DFT results

With PBEsol, we obtain for Mg3Al2O6 in R3m (on the lattice of Mg3Ga2O6) a calculated Eg of 3.23 eV. Calculations on SrFeCoSi2 (strontium iron cobalt silicide) in I-4m2, No. 119 with HISS yield a calculated Eg of 0.00 eV. Calculations on CdO in I4/m (+1.2% uniaxial strain along [100]) with HSE06 yield a calculated Eg of 1.60 eV. In experiments on CdO (Fm-3m), the optical gap is 2.3 eV (undoped). With HSE06+D3, we obtain for CaN2Cl2 in C2/m (+2.4% biaxial strain in the (001) plane, other dimensions held) a calculated Eg of 7.13 eV. Calculations on TiMoCu6 intermetallic in P4/mmm, No. 123 with PBEsol+DMFT yield a calculated Eg of 0.00 eV. Calculations on MgSc2GeN4 in I-42m, No. 121 (at the lattice parameters of MgSc2SiN4) with HSE06 yield a calculated Eg of 4.13 eV. With r2SCAN, we obtain for MgCd7SSe7 in P3m1, No. 156 a calculated Eg of 1.24 eV. With r2SCAN, we obtain for Ga4NP2Bi in R3m, No. 160 a calculated Eg of 0.00 eV. Calculations on GaIn4As3P2 in R3m (at 2 GPa) with LDA yield a calculated Eg of 0.00 eV. Calculations on Pb5SSe3Te in I4mm with PBEsol yield a calculated Eg of 0.26 eV. Calculations on BaSrCa2I8 (barium strontium calcium iodide) in Immm, No. 71 with r2SCAN yield a calculated Eg of 3.91 eV. Calculations on Zr2CO in R-3m, No. 166 (-1% axial strain in the [0001] direction) with HISS+SOC yield a calculated Eg of 0.00 eV. Calculations on RbNa2SbO4 in I-42m, No. 121 (+1% (001) biaxial strain) with PBEsol yield a calculated Eg of 2.58 eV. Calculations on Ti2GaB6 (titanium gallium boride) in R-3m, No. 166 with PBEsol+DMFT yield a calculated Eg of 0.00 eV. With SCAN+rVV10, we obtain for ScZr2Al6 intermetallic in P6/mmm, No. 191 (at the lattice parameters of ScZr2Ga6) a calculated Eg of 0.00 eV. With r2SCAN+SOC, we obtain for Mg2PtZn3 in R-3m a calculated Eg of 0.00 eV. Calculations on InAl5 in Pmmm with MS-B86bl yield a calculated Eg of 0.00 eV. With HSEsol, we obtain for Be2ZnCdS4 (beryllium zinc cadmium sulfide) in Pc, No. 7 (at the lattice parameters of Be2ZnCdSe4) a calculated Eg of 3.40 eV. With HSE06, we obtain for Hf2NbZn intermetallic in P4/mmm, No. 123 a calculated Eg of 0.00 eV. With LDA, we obtain for PtSSe in P-3m1, No. 164 (remark: doubtful: it relaxed to a cell whose proportions differ from the given one's by over 8%) a calculated Eg of 0.00 eV. With HSE12, we obtain for YGa3N4 (yttrium gallium nitride) in I-42m, No. 121 (at the lattice parameters of InGa3N4) a calculated Eg of 3.57 eV. With HSE12, we obtain for KRhSe2 (potassium rhodium selenide) in R3m, No. 160 (remark: doubtful: the k-points may have missed a band edge, or a crossing of bands) a calculated Eg of 2.12 eV. With PBEsol+D3(BJ), we obtain for Ga2AlPN2 in Imm2, No. 44 a calculated Eg of 0.00 eV. Calculations on Na3As in Pm-3m with LDA yield a calculated Eg of 0.26 eV. With LDA (VWN), we obtain for TiNbGe2Si2 in F222, No. 22 a calculated Eg of 0.00 eV. With TM, we obtain for YLaSi2 (yttrium lanthanum silicide) in Amm2, No. 38 a calculated Eg of 0.00 eV. Calculations on Hg4O2TeS in Cm with r2SCAN yield a calculated Eg of 0.00 eV. Calculations on Lu2Hf2O5Se2 in I4/mmm (on the lattice of La2Hf2O5Se2) with vdW-DF-C09 yield a calculated Eg of 2.00 eV. With PBEsol, we obtain for Lu10CuAu intermetallic in I4/mmm, No. 139 (+2.4% axial strain in the [001] direction) a calculated Eg of 0.00 eV. With HSE06, we obtain for La2LuScO6 (lanthanum lutetium scandium oxide) in P21/c, No. 14 a calculated Eg of 6.14 eV. With SG4, we obtain for SrThBr6 (strontium thorium bromide) in R-3, No. 148 a calculated Eg of 4.20 eV. Calculations on Y3Pt2Zn in P4/mmm (on the lattice of Y3Co2Zn) with HSE06 yield a calculated Eg of 0.00 eV.